First-principles data

At the rev-vdW-DF2 level, B₂NP (P-6m2) shows a volume per atom of 13.2 Å³/atom. In experiments on unstrained CdTe (cubic, F-43m), the density is 5.87 g/cm³ (300 K). In experiments on unstrained CdTe (zincblende, F-43m), a = 6.482 Å (298 K). At the DFT-PBEsol level, cubic CdTe (-1% axial strain in the [111] direction) shows a unit-cell parameter a of 6.484 Å, a mass density of 5.848 g cm⁻³, an average nearest-neighbor distance of 2.804 Å, a minimum first-shell coordination distance d_min of Cd of 2.804 Å, a longest Cd–neighbour distance in the first coordination sphere of 2.809 Å and an average transverse strain of 0.301 %. At the hybrid DFT (HSE06) level, Sr2TiMoO6 (I4/m) (-1% biaxial strain in the (110) plane) shows a calculated band gap of 0.00 eV. According to SCAN, Si₈C₃Ge₅ (Pm) (remark: doubtful: it includes the strain energy of another functional's geometry) has a ΔEf of 0.49 eV/atom.